{"compound": "(010)-oriented freestanding β-Ga2O3 (C2/m) film 10 cation layers thick", "system": "reference cell for hkl: 12.2 × 3.0 × 5.8 Å, adsorbate loading per face: 3 HF per 69 Å²", "method": "PBEsol on r2SCAN+rVV10 geometries", "remark": "not checked against measurements; sensitive to the arrangement of H", "absolute value of the vacuum-level discontinuity across the film [eV]": 0.00}
{"compound": "freestanding (100)-oriented monoclinic ZrO2 (P21/c) thin film with a thickness of 6 cation layers", "system": "1 × (O → NH) per face per cell, cell area 28 Å²", "method": "r2SCAN+rVV10", "remark": "not checked against measurements; sensitive to the arrangement of H", "absolute value of the vacuum-level discontinuity across the film [eV]": 0.00, "IP − IP_bare (each from the bulk valence band edge and averaged over both faces) [eV]": -1.44}
{"compound": "unsupported MgO(100) film (NaCl structure, Fm-3m, 8 cation layers)", "system": "2×2 surface unit cell, area 35 Å², H2O adsorbed on both sides, 5 on each", "method": "r2SCAN on r2SCAN+rVV10 geometries", "remark": "not checked against measurements; some molecules are loosely bound and turn easily; sensitive to the arrangement of H", "absolute value of the vacuum-level discontinuity across the film [eV]": 0.00}
{"compound": "isolated slab of 6 cation layers cleaved from bulk α-Al2O3 (corundum, R-3c) along the (11-20) plane", "system": "indexed with a = 4.8 Å, b = 4.8 Å, c = 13.0 Å, 2 × (O → NH) per 36 Å² on each surface", "method": "r2SCAN on r2SCAN+rVV10 geometries", "remark": "not checked against measurements; sensitive to the arrangement of H", "absolute value of the vacuum-level discontinuity across the film [eV]": 0.00}
{"compound": "unsupported (100) nanosheet comprising 8 cationic layers of t-HfO2 (P42/nmc)", "system": "reference cell for hkl: 3.6 × 3.6 × 5.2 Å, adsorbate loading per face: 1 HCl per 37 Å²", "method": "PBEsol on r2SCAN+rVV10 geometries", "remark": "not checked against measurements; sensitive to the arrangement of H", "absolute value of the vacuum-level discontinuity across the film [eV]": 0.00}
{"compound": "freestanding (100)-oriented monoclinic Hf0.5Zr0.5O2 (P21/c) thin film with a thickness of 6 cation layers", "system": "layered Hf/Zr ordering, 3 adsorbed H2O per face, 27 Å² surface cell", "method": "LDA on r2SCAN+rVV10 geometries", "remark": "not checked against measurements; some molecules are loosely bound and turn easily; sensitive to the arrangement of H", "absolute value of the vacuum-level discontinuity across the film [eV]": 0.02}
{"compound": "a free-standing (112) film of 6 cation layers cut from anatase (I41/amd) TiO2", "system": "with 1 HF taken up on each face per 29 Å² cell", "method": "HSE06 on r2SCAN+rVV10 geometries", "remark": "not checked against measurements; sensitive to the arrangement of H", "absolute value of the vacuum-level discontinuity across the film [eV]": 0.01, "IP − IP_bare (each from the bulk valence band edge and averaged over both faces) [eV]": 0.13}
{"compound": "a free-standing (10-10) film of 6 cation layers cut from wurtzite (P63mc) ZnO", "system": "2×1 cell, with 2 NH3 taken up on each face per 34 Å² cell", "method": "r2SCAN+rVV10", "remark": "not checked against measurements; sensitive to the arrangement of H", "absolute value of the vacuum-level discontinuity across the film [eV]": 0.01, "IP − IP_bare (each from the bulk valence band edge and averaged over both faces) [eV]": -1.73}
{"compound": "8-cation-layer CeO2(110) slab (fluorite, Fm-3m) in vacuum", "system": "1 NH3 adsorbed on each surface per 42 Å² cell", "method": "r2SCAN on r2SCAN+rVV10 geometries", "remark": "not checked against measurements; sensitive to the arrangement of H", "absolute value of the vacuum-level discontinuity across the film [eV]": 0.00}
{"compound": "free-standing wurtzite (P6_3mc) AlN(10-10) slab with 6 cation layers", "system": "2×1 surface unit cell, area 31 Å², H2O adsorbed on both sides, 1 on each", "method": "r2SCAN on r2SCAN+rVV10 geometries", "remark": "not checked against measurements; sensitive to the arrangement of H", "absolute value of the vacuum-level discontinuity across the film [eV]": 0.00}